Computed values

Ni solute at the Rh Σ5(210)[001] STGB (fcc), with 1.24 solute atoms per square nanometre by DFT-PBEsol (remark: the same calculation in r2SCAN missed its lab check) => ΔE_seg of the lowest-energy segregation site vs. the most stable bulk Rh site (negative = favourable) -0.25 eV